Simulation summary

## conversion of adsorbed Nb(CH3)3Cl2 and adsorbed SiH3 into adsorbed Nb(CH3)3Cl and adsorbed SiH3Cl on Si-terminated NbSi2(10-12)
rev-vdW-DF2 results
remark: this method puts whole depositions too far uphill
ΔE_rxn (species adsorbed separately): 0.00 eV

## amorphous SiO2 with 4.1 OH per nm², reaction [CH3O3S]* + Ru(EtCp)2 → EtCp* + [CH3O3S]Ru(EtCp) (Ru(EtCp)2 = bis(ethylcyclopentadienyl)ruthenium) at a full inhibitor layer of methanesulfonic acid (bound by MeSO3H + OH* → CH3SO3* + H2O; 3.4 per nm²), 1.45 nm² cell
HSE06-D3(BJ)//r2SCAN+rVV10 results
remark: not checked against measurements; one patch of a glass that a learned potential made; the slab has a lower form
ΔEr for forming the adsorbed products from the non-interacting reactants: 2.18 eV
reaction energy including product desorption, relative to the separated reactants: 2.86 eV